| formula | case | theory | remark | O 1s BE shift vs. mean O BE of the defect-free film [eV] |
|---|---|---|---|---|
| low-density a-InGaZnO<sub>4</sub> (ρ = 4.75 g/cm³) | O atom (neighbours Zn at 1.98 Å (which has 4 O), Zn at 1.99 Å (4 O), Zn at 2.02 Å (4 O), In at 2.07 Å (5 O)), pristine, quenched model 5 | HSE06 ΔSCF on r2SCAN geometries | not checked against measurements; a learned potential made the glass | 0.20 |